Simulation summary

According to DFT (PBEsol), Be_B in BP [I-4m2, No. 119] ((001)-oriented, in-plane biaxial strain of +1.5%, 1 of 16 sites doped) has a calculated largest energy gap near the Fermi level of 0.878 eV and a calculated energy gap between occupied and unoccupied states of 0.000 eV. In experiments on undoped BP (sphalerite), the band gap is 2.1 eV (298 K, approximate).